Calculated properties

self-trapped holes (a peroxide at charge +2) in amorphous In-Zn oxide (In:Zn = 5:1) was studied in HSE06 (relaxed in HSE06) (remark: a learned potential made the glass; not checked against measurements, and a related check on crystals missed), where its standard deviation over sites at the top of the valence band of the transition level (+2/0) equals 0.26 eV, its standard deviation over sites at the top of the valence band of the transition level (+2/+1) equals 0.66 eV, its standard deviation over sites at the top of the valence band of the transition level (+1/0) equals 0.19 eV, its standard deviation over sites at the top of the valence band of the transition level above valence band (+2/0) equals 0.28 eV, its standard deviation over sites at the top of the valence band of the transition level above valence band (+2/+1) equals 0.68 eV and its standard deviation over sites at the top of the valence band of the transition level above valence band (+1/0) equals 0.18 eV.